First-principles data

Calculations on an eclipsed parallel GaSe bilayer (AbbA AbbA stacking) (under 4 GPa of vertical compressive stress, atomic planes lettered upward, capitals mark anions) with rev-vdW-DF2 (remark: not checked against measurements; sensitive to the choice of valence shells) yield an energy (enthalpy) referenced to the AbbA BccB stacking of 266.10 meV per unit cell and an interlayer separation measured between the facing planes of atoms of 3.394 Å.